Calculated properties

[PBE+D3(BJ)] PtSSe3Sn (P3m1, No. 156): E_f = -0.4 eV/atom
[GGA-PBEsol] CoPb2S4Zn (P4/mmm, No. 123), 3 GPa: V/N = 23 Å3/atom
[HSEsol] GeScSb3Te7 (P3m1): calculated bandgap = 0.6 eV
[GGA-PBE] In2PSb (R3m, No. 160), (0001)-plane biaxial strain: -1%: out-of-plane strain ε_⊥ for the (0001) orientation = 0.564 %
[r2SCAN+rVV10] Ge2Te5Y2 (P-3m1, No. 164): calculated lowest direct bandgap = 0.981 eV
[HSE06@PBE] In6Ga2Se5S3 (P3m1), -1.5% uniaxial strain along [1-100]: calculated bandgap = 1.2 eV
[HSE06@PBE] AlInO3 (P63/mmc, No. 194): calculated bandgap = 3.8 eV
[WC] InN (Fm-3m), on the lattice of YN: Voigt–Reuss–Hill shear modulus = 65.03 GPa, Young's modulus E in the Hill approximation = 156.6 GPa, elastic tensor component C11 = 134.0 GPa, elastic tensor component C12 = 65.50 GPa, elastic tensor component C44 = 99.73 GPa
[GFN1-xTB (tight binding)] CuPt-type GaInP2, (0001)-plane biaxial strain: +3%: frequency of the lowest Γ-point optical mode (negative values denote imaginary frequencies) = 55.99 cm⁻¹
[r²SCAN] O6Pb2TiZr (R3m, No. 160), (0001)-plane biaxial strain: -1%: conduction-band effective mass = 1.32 mₑ
[PET-OMat-S (machine-learned potential)] Ni3W4 (Fmm2, No. 42): E_f = 0.1 eV/atom
[LDA] Cd4SSe2Te (Pm, No. 6): V/N = 28 Å3/atom
[GGA-PBE] ZnMn2O4 (Imma): first-shell O bond distance (max.) = 2.204 Å
[LDA] CaIrSi3 (I4mm): DOS near E_F (about ±0.2 eV) = 0.376 states/eV per atom
[GGA-PBEsol] KRbS3 (Cmc21, No. 36), [001] axis strained by +3%, remaining dimensions unchanged: ε(0) = 8
[HSE06] ScSbSeTe2, sheet, -2.4% biaxial strain in its plane: calculated lowest direct bandgap = 1.519 eV